Within DFT-HSE06, Ni6TiSi2Ge2 in Amm2 is found to have an average DOS within approximately ±0.4 eV of the Fermi level of 0.374 states/eV per atom and a ΔE_mix vs. P-6m2 Ni6TiGe4 and P-6m2 Ni6TiSi4 of -8.671 meV per atom. The (100) surface of Rb2AgVSe4 in Fddd (5.9 Å film) was studied in HISS, where its calculated bandgap equals 1.28 eV. Within DFT-r2SCAN, the neutral Si vacancy (V_{Si}) (site 4 of 4) in Ge7Si4C3 in R3m, rhombohedral (42-atom cell) is found to have an average DOS within approximately ±0.4 eV of the Fermi level of 0.144 states/eV per atom. The (10-10) surface of Sc3Ru2Ir in P-3m1 (11.7 Å film) was studied in DFT-PBEsol, where its work function equals 3.79 eV.